First-principles data

WC run on Sc4Ag2CuAl in R-3m, neutral Cu-on-Al antisite, 32-atom cell finished: DOS near EF (about ±0.4 eV) = 0.930 states/eV per atom
HSE06 run on YSc₂Pd₄In in R-3m, neutral scandium antisite on the yttrium site, 32-atom cell finished: DOS near EF (about ±0.4 eV) = 0.469 states/eV per atom